Simulation summary

Compound & Space group & System & Theory & Result \\
\hline
InAlO$_{3}$ (indium aluminum oxide) & R3c, #161 & constrained to the BiAlO$_{3}$ lattice & r2SCAN & average nearest-neighbor distance ⟨d$_{NN}$⟩ 1.988 Å; mean distance d$_{avg}$ of the 6 nearest atoms from the In site 2.241 Å \\
HfPt$_{2}$S$_{2}$Se$_{4}$ & P3m1, #156 & (0001)-plane biaxial strain: -2.4%, cell clamped out of plane & HSE06+D3 & average nearest-neighbor distance ⟨d$_{NN}$⟩ 2.477 Å; shortest Pt–neighbor distance in the first coordination shell 2.390 Å; longest Pt–neighbour distance in the first coordination sphere 2.470 Å \\
Mg$_{2}$Ti$_{4}$CN & P-3m1, #164 & constrained to the Mg$_{2}$Zr$_{4}$CN lattice & r2SCAN & average nearest-neighbor distance ⟨d$_{NN}$⟩ 2.468 Å; mean distance d$_{avg}$ of the 3 nearest atoms from the Ti site 2.185 Å \\
RbCrSe2 & R-3m & spins up-up-down-down & PBEsol & average nearest-neighbor distance ⟨d$_{NN}$⟩ 2.747 Å \\
A15 V3Ge & Pm-3n & +2.25% shear strain between [001] and [110] & r2SCAN & average nearest-neighbor distance ⟨d$_{NN}$⟩ 2.438 Å; shortest Ge–neighbor distance in the first coordination shell 2.647 Å; longest Ge–neighbour distance in the first coordination sphere 2.649 Å \\
intermetallic MnFePtNi$_{5}$ & Amm2, #38 & constrained to the MnFeCoNi$_{5}$ lattice & r2SCAN & average nearest-neighbor distance ⟨d$_{NN}$⟩ 2.436 Å; mean distance d$_{avg}$ of the 12 nearest atoms from the Pt site 2.529 Å \\
AgCuO$_{2}$ (silver copper oxide) & P2$_{1}$/c, #14 & [100]–[010] shear strain: +3.6% & r2SCAN & average nearest-neighbor distance ⟨d$_{NN}$⟩ 1.932 Å; shortest Cu–neighbor distance in the first coordination shell 1.855 Å; longest Cu–neighbour distance in the first coordination sphere 1.877 Å \\
PbMoF6 & R-3 & - & r2SCAN & average nearest-neighbor distance ⟨d$_{NN}$⟩ 2.028 Å; mean distance d$_{avg}$ of the 6 nearest atoms from the Pb site 2.461 Å \\
LuInO$_{3}$ (lutetium indium oxide) & R3c, #161 & constrained to the LuBiO$_{3}$ lattice & HSE06 & average nearest-neighbor distance ⟨d$_{NN}$⟩ 2.261 Å; mean distance d$_{avg}$ of the 6 nearest atoms from the In site 2.339 Å \\
intermetallic ZrCo$_{3}$ & Pm-3m, #221 & constrained to the ZrIr$_{3}$ lattice & PBEsol & average nearest-neighbor distance ⟨d$_{NN}$⟩ 2.782 Å; mean distance d$_{avg}$ of the 12 nearest atoms from the Co site 2.782 Å \\
CuIrBr$_{6}$ (copper iridium bromide) & C2/m, #12 & constrained to the CuIrCl$_{6}$ lattice & rev-vdW-DF2 & average nearest-neighbor distance ⟨d$_{NN}$⟩ 2.421 Å; average distance from the Br site to its first coordination shell 2.435 Å \\
1T-ZrTe$_{2}$ & - & +2% strain along [11-20], no Poisson relaxation & r2SCAN+D3(BJ) & average nearest-neighbor distance ⟨d$_{NN}$⟩ 2.902 Å; shortest Te–neighbor distance in the first coordination shell 2.902 Å; longest Te–neighbour distance in the first coordination sphere 2.915 Å \\
V$_{2}$Nb$_{2}$O$_{7}$ (vanadium niobium oxide) & C2/m, #12 & constrained to the V$_{2}$Ti$_{2}$O$_{7}$ lattice & r2SCAN & average nearest-neighbor distance ⟨d$_{NN}$⟩ 1.910 Å; mean distance d$_{avg}$ of the 5 nearest atoms from the Nb site 1.958 Å \\
LiZr$_{3}$C$_{2}$ (lithium zirconium carbide) & P6$_{3}$/mmc, #194 & constrained to the MgZr$_{3}$C$_{2}$ lattice & r2SCAN & average nearest-neighbor distance ⟨d$_{NN}$⟩ 2.454 Å; mean distance d$_{avg}$ of the 12 nearest atoms from the Li site 3.356 Å \\
intermetallic TaNb$_{11}$ & Immm, #71 & (010)-plane biaxial strain: +1%, cell clamped out of plane & r2SCAN & average nearest-neighbor distance ⟨d$_{NN}$⟩ 2.862 Å; shortest Nb–neighbor distance in the first coordination shell 2.853 Å; longest Nb–neighbour distance in the first coordination sphere 2.906 Å \\
intermetallic VCu$_{8}$ & I4/mmm, #139 & constrained to the VRh$_{8}$ lattice & r2SCAN & average nearest-neighbor distance ⟨d$_{NN}$⟩ 2.633 Å; mean distance d$_{avg}$ of the 12 nearest atoms from the Cu site 2.676 Å \\